Computed values

formula  case  method  r(Zr–F) of the scissile bond [angstrom]  Mayer bond order (MBO) of the Zr–F bond cleaved during the reaction  r(H–I) of the scissile bond [angstrom]  Mayer bond order (MBO) of the H–I bond cleaved during the reaction  zirconium–iodine distance for the bond that the reaction forms [angstrom]  bond order (Mayer) of the Zr–I bond formed on going from reactants to products
exit-channel complex of the protolysis ZrF3I(g) + HI(g) → ZrF2I2(g) + HF(g)  multiplicity = 1  ωB97X-D3(BJ)  2.46  0.21  2.56  0.08  2.73  0.94